Simulation summary

optB88-vdW//rev-vdW-DF2 run on CCCHCCHO(ads) → CCCHCCO(ads) + H(ads) on the Cu(111) surface (remark: not checked against measurements) finished: ΔE_rxn (species adsorbed separately) = 0.57 eV
r²SCAN run on a-InGaZnO (In:Ga:Zn = 2:1:3), Zn atom (neighbours O at 1.91, 1.97 and 2.08 Å; H at 1.61 Å; nearest metal Zn at 3.03 Å; 1.61 Å from the defect) at an O vacancy holding one H (charge -1; as H on metal; the missing O was bonded to 2 In and 1 Zn; nearest metals Zn at 1.8 Å, In at 2.1 Å, In at 2.3 Å, In at 3.3 Å and In at 3.4 Å) (remark: such values missed their lab check; a learned potential made the glass; metals trap two of the electrons, and in HSE06 such forms are almost never as stable as charge +1; includes a lasting rearrangement of the glass; the sign means little, as η is near 1) finished: ⁶⁷Zn quadrupole coupling constant (C_Q) = 25.5 MHz, quadrupolar asymmetry parameter ηQ = 0.89
r2SCAN on HSE06 geometries run on α-quartz SiO2 (P3221), interstitial C, charge -1, spin 1/2, about C1 symmetry, nucleus: O with 2 Si at 1.60 to 1.63 Å, 2.83 Å from the atom with the most spin (remark: in a test radical the isotropic part was over 25% off the all-electron value) finished: ¹⁷O A_iso = -12.0 MHz, anisotropic ¹⁷O hyperfine coupling constant b (A∥ = a + 2b) = -2.22 MHz
PBE0-D3(BJ)//ωB97X-D3(BJ) run on gas-phase dissociative electron attachment e⁻ + TiMe2 → TiMe⁻ + CH3 (remark: not checked against measurements) finished: Eth (thermochemical, 0 K) = 2.01 eV